crystal, symmetry, system, functional, surface energy [J/m²]
Na2AuBi, "Cmcm, #63", "(310) surface, Na-terminated, with Bi, Na and 2 Au beneath", r²SCAN+rVV10, 0.5
Sc2(SO4)3, "R-3c, #167", "(01-12) surface, O-terminated, with SO2 beneath", r2SCAN meta-GGA, 0.5
NiFeO(PO4), "Pnma, #62", "(001) surface, terminated by 2 O, with Fe beneath", r²SCAN+U, 0.8
BeAlSiO4(OH), P21/c, "(001) surface, ending in H over half a plane of O, BeO (out of BeSiO2), half a plane of Al, SiO (out of BeSiO2), half a plane of O, O and H", r2SCAN meta-GGA, 1.9